Calculated properties

| Crystal | Symmetry | System | Functional | Remark | Result |
|---|---|---|---|---|---|
| BaAg₂SiSe₄ | I4̄2m, #121 | +0.5% biaxial strain in the (001) plane | PET-OMAD-S (machine-learned potential) | without LO-TO splitting | top zone-centre optical mode 398 cm^-1 |
| Sr₂TiAlO₆ | Fm3̄m, #225 | - | LDA | - | ΔHf -3.32 eV per atom |
| MnGa4 | Im-3m | at 4 GPa | rMS-RPBEl | - | net magnetic moment μ 0.00 Bohr magnetons per atom |
| half-Heusler ZrPdGe | F4̄3m, #216 | - | SevenNet-0+D3(BJ) (machine-learned potential) | - | cell volume per atom 19.0 Å³/atom |
| NbTi₂Mo₅ | I4/mmm, #139 | - | HISS | - | N(E) within ~0.2 eV of EF 0.989 states/eV per atom |
| MgBe₃S₂Te₂ | R3m, #160 | - | HSE | - | computed band-gap energy 1.30 eV |
| AsCrF6 | R-3 | - | GGA-PBEsol | - | net magnetic moment μ 0.38 Bohr magnetons per atom |
| Cs₂GeF₂Cl₄ | I4/mmm, #139 | +2% biaxial strain in the (001) plane | r²SCAN | - | cell volume per atom 29.1 Å³/atom |
| LiRh2Ga | Fm-3m | on the lattice of LiRh2Al | GAM | - | N(E) within ~0.2 eV of EF 0.767 states/eV per atom; average vF 4.883 10⁵ m/s |
| BaCaIr2Ge6 | Amm2 | - | GGA-PBEsol | - | lowest zone-centre optic mode frequency (negative when imaginary) 77.19 cm^-1 |
| LaO₂ | Immm, #71 | - | r²SCAN | - | lattice constant a 3.734 Å; length of lattice vector b 4.409 Å; c-axis lattice parameter 11.99 Å; ρ_calc 5.750 g/cm^3; average nearest-neighbor distance ⟨dNN⟩ 2.079 Å |
| LaPt₃P | P4mm, #99 | - | vdW-DF2 | - | cell volume per atom 20.7 Å³/atom |
| Mg5InAl | P4/mmm | - | GGA-PBEsol | - | bulk resistivity at room temperature 9.4 μΩ·cm |
| ZnCdHg₃STe₄ | Cm, #8 | - | SG4 | - | excess enthalpy over a mechanical mixture of Cm Cd₂Hg₃STe₄ and Cm Zn₂Hg₃STe₄ 2.355 meV/atom |
| Nb4RuMo3 | P4/mmm | - | r²SCAN | - | e-ph resistivity at room temperature (I ∥ ab) 8.873 μΩ·cm; phonon-limited electrical resistivity ρc at room temperature 15.84 μΩ·cm; electron-phonon coupling parameter 0.343; conduction-electron mean free path at room temperature 11.22 nm |
| BaSrCu₂S₂F₂ | P4mm, #99 | - | GGA-PBEsol | - | cell volume per atom 17.2 Å³/atom |
| FrCsAgGaCl₆ | F4̄3m, #216 | - | PBEsol+SOC | without LO-TO splitting | top zone-centre optical mode 270 cm^-1 |
| Hf2RhGa | P4/mmm | - | GGA-PBEsol | - | N(E) within ~0.2 eV of EF 0.806 states/eV per atom; average vF 4.091 10⁵ m/s; c11 169.7 GPa; c12 169.9 GPa; c13 130.0 GPa; c33 185.5 GPa |
| NiSn2 | I4/mcm | - | r2SCAN+rVV10 | - | cell volume per atom 18.5 Å³/atom |
| SrN3F | P21/m | - | HSE06+BSE | - | lowest direct exciton binding energy 3.158 eV; lowest bright exciton energy 5.060 eV; 589 nm refractive index with excitonic contributions included 1.785 |
| TaV5W2 | I4/mmm | - | GGA-PBEsol | - | bulk resistivity at room temperature 14.8 μΩ·cm |
| HfPt₂Se₅Te | P3m1, #156 | -0.8% biaxial strain in the (0001) plane | r2SCAN+D3(BJ) | without LO-TO splitting | top zone-centre optical mode 232 cm^-1 |
| ZrPtZn | Cmcm, #63 | - | HSE | - | N(E) within ~0.2 eV of EF 0.306 states/eV per atom; modulus of rigidity (Hill average) 49.13 GPa; VRH Young's modulus 133.7 GPa; polycrystalline Poisson's ratio ν (Hill average) 0.361; longitudinal wave speed cL in a polycrystal 4.494 km/s; polycrystalline shear wave velocity 2.097 km/s |
| CrPb₄ | Im3̄m, #229 | - | AM05 | not the ground state | N(E) within ~0.2 eV of EF 0.631 states/eV per atom; spin polarization around the Fermi energy 51.77 %; largest local magnetic moment (spin contribution) 3.180 μB |